r2SCAN+rVV10 predicts that rocksalt-structured AlN with 25% of its cation sites taken by Mg and 12.5% by V (stress-free, one quasi-random Al30Mg12V6N48 cell) has a mean net Bader charge of Al of 2.53 e, a mean net Bader charge of V of 2.02 e, a mean net Bader charge of Mg of 1.71 e and a mean net Bader charge of N of -2.26 e.